Calculated properties

Task: estimate the GAM result for a neutral O interstitial in RuI3 (space group P63/mcm) (24-atom cell, I-rich) (remark: doubtful: it includes the strain energy of another functional's geometry).
Answer: formation energy -0.08 eV

Q: What does r2SCAN+SOC give for the neutral lanthanum vacancy (V$_\text{La}$) (next to 3 Pt and 4 Zn) in La$_4$Pt$_3$Zn (space group Pmm2) (32-atom cell, from the pure elements) (remark: doubtful: it includes the strain energy of another functional's geometry)?
A: The formation energy is 2.65 eV.

Task: estimate the DFT (LDA) result for the neutral hydrogen vacancy (V$_\text{H}$) (10-fold site) in HfSeH$_2$ (space group R$\bar{3}$m) (32-atom cell, from the pure elements) (remark: doubtful: it includes the strain energy of another functional's geometry).
Answer: formation energy 0.85 eV

Task: estimate the DFT-HSE06 result for the neutral indium vacancy (V$_\text{In}$) (next to 1 Ga, 7 In and 5 Mg) in Mg$_6$In$_8$Ga (space group R$\bar{3}$) (30-atom cell, from the pure elements) (remark: doubtful: it includes the strain energy of another functional's geometry).
Answer: formation energy 0.22 eV

Q: What does PET-OMAD-S (machine-learned potential) give for the neutral aluminum vacancy (V$_\text{Al}$) (site 1 of 3) in MoRu$_4$Al$_3$ (space group P4/mmm) (32-atom cell, from the pure elements)?
A: The formation energy is 4.05 eV.

Task: estimate the SevenNet-l3i5 (machine-learned potential) result for a neutral missing Rb atom (v_Rb) in RbK2SbBr6 (space group R3) (pure-element reservoirs, 40-atom supercell).
Answer: formation energy 2.91 eV

Task: estimate the PET-OMAD-S (machine-learned potential) result for the neutral phosphorus vacancy (V$_\text{P}$) in Ga$_4$AlN$_4$P (space group Imm2) (50-atom cell, from the pure elements).
Answer: formation energy -0.11 eV

Task: estimate the r2SCAN+rVV10 result for a neutral cobalt-on-gallium antisite (Co$_\text{Ga}$) in V$_2$CoGa (space group P4/mmm) (32-atom cell, from the pure elements).
Answer: formation energy 0.58 eV

Q: What does DFT-PBEsol give for a neutral gallium-on-cadmium antisite (Ga$_\text{Cd}$) (site 1 of 3) in Cd$_3$Ga$_2$GeO$_8$ (space group Cm) (28-atom cell, from the pure elements)?
A: The formation energy is -1.89 eV.

Q: What does DFT-HSE06 give for a neutral Nb vacancy (site 3 of 4) in Ta2Nb4C3 (space group Cm) (27-atom cell, from the pure elements) (remark: doubtful: it includes the strain energy of another functional's geometry)?
A: The formation energy is 5.64 eV.

Task: estimate the DFT-r2SCAN result for a neutral interstitial lithium atom (Li$_\text{i}$) in ordered CdS$_{0.5}$Se$_{0.5}$ (space group Pm) (24-atom cell, from the pure elements).
Answer: formation energy -0.28 eV

Task: estimate the optPBE-vdW result for a neutral interstitial boron atom (B$_\text{i}$) in PdCu$_4$ (space group C2/m) (30-atom cell, Pd-rich) (remark: doubtful: it includes the strain energy of another functional's geometry).
Answer: formation energy 1.89 eV

Q: What does DFT-HSE06 give for a neutral Te-on-W antisite (12-fold site) in a sheet of WSTe (36-atom cell, from the pure elements)?
A: The formation energy is 5.72 eV.

Q: What does DFT-HSE06 give for a neutral In interstitial in InB4PSb4 (space group I-4) (30-atom cell, from the pure elements) (remark: doubtful: it includes the strain energy of another functional's geometry)?
A: The formation energy is 4.76 eV.

Q: What does BEEF-vdW give for a neutral In vacancy in Y4InSe3 (space group I4/mmm) (32-atom cell, from the pure elements) (remark: doubtful: it includes the strain energy of another functional's geometry)?
A: The formation energy is 1.52 eV.

Task: estimate the DFT-PBEsol result for the neutral iron vacancy (V$_\text{Fe}$) in cryolite-type trisodium hexafluoroferrate (40-atom cell, from the pure elements).
Answer: formation energy 8.26 eV